Calculated properties

Q: What does r2SCAN+rVV10 give for K₂Li₂NpTe₄ (C2/m, #12)?
A: The electron m* (∥ b) is 2.6 m_e, the electron mass in a direction 6° away from the perpendicular to the b–c plane is 8.7 m_e and the effective mass of electrons at an angle of 6° to the crystallographic c axis is 26 m_e.

Task: estimate the r²SCAN result for O₇Ti₂Tl₂ (C2/m, #12).
Answer: me* (20° from [100]) 0.46 m_e, electron effective mass along a direction 20° from the reciprocal axis c* 1.3 m_e and electron m* (∥ b) 1.3 m_e

Task: estimate the r2SCAN+U result for B₆CrInO₁₈Sr₆ (R3̄, #148).
Answer: effective mass of electrons in the (001) plane 9.6 m_e and c-axis electron effective mass 18 m_e

Task: estimate the r2SCAN+rVV10 result for AgP₂ScSe₆ (P3̄1c, #163).
Answer: effective mass of electrons in the (001) plane 2.1 m_e and c-axis electron effective mass 6.2 m_e

Task: estimate the r²SCAN result for MnNaS₂ (Pmn2₁, #31).
Answer: electron effective mass along a 0.42 m_e, electron m* (∥ b) 2.0 m_e and c-axis electron effective mass 21 m_e

Task: estimate the r2SCAN+U+rVV10 result for Rb2KMn3Br9 (R-3m).
Answer: effective mass of electrons in the (001) plane 0.95 m_e and c-axis electron effective mass 28 m_e

Q: What does r2SCAN+U give for FrGdMo₂O₈ (P3̄m1, #164)?
A: The effective mass of electrons in the (001) plane is 1.1 m_e and the c-axis electron effective mass is 4.7 m_e.

Task: estimate the r2SCAN+rVV10 result for La₂PdS₃ (C2/c, #15).
Answer: effective mass of electrons at an angle of 11° to the crystallographic c axis 0.19 m_e, electron mass in a direction 11° away from the perpendicular to the b–c plane 0.43 m_e and electron m* (∥ b) 0.76 m_e

Q: What does r²SCAN give for AlMgNpO₆ (P3̄1c, #163)?
A: The effective mass of electrons in the (001) plane is 23 m_e and the c-axis electron effective mass is 36 m_e.

Task: estimate the r2SCAN+U result for O₄VZr (Cmmm, #65).
Answer: electron effective mass along a 0.66 m_e and c-axis electron effective mass 1.1 m_e

Task: estimate the r2SCAN+U result for CrMgO₃ (Pnma, #62).
Answer: electron effective mass along a 1.8 m_e, c-axis electron effective mass 3.5 m_e and electron m* (∥ b) 9.7 m_e

Q: What does r²SCAN give for marcasite FeS2 (Pnnm)?
A: The electron effective mass along a is 1.4 m_e, the electron m* (∥ b) is 1.5 m_e and the c-axis electron effective mass is 1.6 m_e.

Task: estimate the r2SCAN+U+rVV10 result for CdCl₄V (C2/m, #12).
Answer: effective mass of electrons at an angle of 11° to the crystallographic c axis 0.42 m_e, electron m* (∥ b) 0.43 m_e and electron mass in a direction 11° away from the perpendicular to the b–c plane 0.68 m_e

Q: What does r2SCAN+rVV10 give for BeCsPuS₃ (P2₁/m, #11)?
A: The electron m* (∥ b) is 7.1 m_e.

Q: What does r2SCAN+rVV10 give for CaMnSe₃Sr (Cmcm, #63)?
A: The electron effective mass along a is 0.46 m_e, the electron m* (∥ b) is 0.77 m_e and the c-axis electron effective mass is 0.85 m_e.

Q: What does r²SCAN give for Al₄InS₇ (Pmn2₁, #31)?
A: The electron effective mass along a is 11 m_e and the c-axis electron effective mass is 44 m_e.